Computed values

AlMe3 adsorbed on GaN(0001), with NH2 on three in four of the top Ga atoms and NH3 on the rest, coverage 0.95 per nm², intact
functional: RPBE-D3//r2SCAN+rVV10
remark: not checked against measurements; the slab has an unscreened polarization field
E(adsorbate/surface) − E(surface) − ½E(Al2Me6): -0.58 eV